Within HSE06, interstitial Zr in Zr2SeS3 (C2/m) is found to have a transition level above valence band (+1/0) of 1.33 eV and a transition level below conduction band (+1/0) of 0.01 eV.